baddeleyite (ZrO2), Nb-Sr pair (NbZr–SrZr), charge 0, spin 1/2, about C1 symmetry, nucleus: Zr with 7 O at 1.98 to 2.49 Å, 2.1 Å from the atom with the most spin; DD-PBE0 on HSE06 geometries (remark: this charge is never the stable one; the isotropic part lacks core polarization); axial ⁹¹Zr hyperfine coupling b (A∥ = a + 2b) -0.93 MHz